DFT results

Formula & Symmetry & Theory & Remark & Formation energy per atom [eV per atom] \\
\hline
W2TaS4Se2 & P3m1 & LDA & doubtful: it includes the strain energy of another functional's geometry & -0.91 \\